Calculated properties

At the HSE level, vanadium replacing Ru in RuLaBa2O6 [R-3] (1 of 4 replaced) (remark: not the ground state; doubtful: it includes the strain energy of another functional's geometry) shows a substitution energy of -4.30 eV.

At the MACE-MPA-0 (machine-learned potential) level, Fe replacing Zn (site 4 of 4) in Zn2HgSe3 [P3m1] (1 of 12 replaced) shows a substitution energy of 1.52 eV.

At the r2SCAN+SOC level, Au replacing Ir in Ir2NbTiY [I-4m2] (1 of 10 replaced) (remark: doubtful: it includes the strain energy of another functional's geometry) shows a substitution energy of 1.30 eV.

According to DFT-LDA, Se replacing S (site 7 of 10) in NbZr3HfS10 [P3m1] (1 of 30 replaced) (remark: doubtful: it includes the strain energy of another functional's geometry) has a substitution energy of 0.82 eV.

According to HSE, Hg replacing Cu in GaInCu2S4 [I-42m] (1 of 8 replaced) (remark: doubtful: it includes the strain energy of another functional's geometry) has a substitution energy of 2.15 eV.

At the GGA-PBEsol level, Sn replacing Si (next to 4 Ni and 6 V) in NiVSi [P3m1] (1 of 12 replaced) shows a substitution energy of 1.29 eV.

According to vdW-DF2, Ga replacing Ge in InCuGeO4 [Cc] (1 of 4 replaced) (remark: doubtful: it includes the strain energy of another functional's geometry) has a substitution energy of -0.74 eV.

According to HSE06+D3(BJ), Se replacing S in GeS2 (germanium disulfide) [P42/nmc] (1 of 16 replaced) has a substitution energy of 0.37 eV.

At the SG4 level, Zn replacing Pd in Cu9Pd2Rh [P4/mmm] (1 of 8 replaced) (remark: doubtful: it includes the strain energy of another functional's geometry) shows a substitution energy of -0.17 eV.

At the r2SCAN+D3(BJ) level, Sn replacing As in As2O3 (arsenic trioxide) [C2] (1 of 12 replaced) shows a substitution energy of 0.73 eV.

According to BEEF-vdW, Al substituting for Si in Ag2CuSiS4 [I-4] (1 in 4) has a substitution energy of -0.26 eV.

At the DFT-LDA level, Te replacing As in chalcopyrite zinc silicon arsenide [I-42d] (1 of 16 replaced) (remark: doubtful: it includes the strain energy of another functional's geometry) shows a substitution energy of 1.23 eV.

At the r²SCAN level, Ga replacing Sn (next to 3 Si and 1 Sn) in Sn3GeSi12 [Cm] (1 of 9 replaced) shows a substitution energy of -0.68 eV.

At the HSE level, Ce replacing Sc in wolframite-type scandium tantalate (1 of 4 replaced) (remark: doubtful: it includes the strain energy of another functional's geometry) shows a substitution energy of -0.05 eV.

According to r²SCAN, Zr substituting for Ta (16-fold site) in Ta [P63/mmc] (1 in 36) has a substitution energy of 0.10 eV.

According to BEEF-vdW, Re replacing Zr in c-zirconium(IV) nitride [I-43d] (1 of 12 replaced) has a substitution energy of 5.47 eV.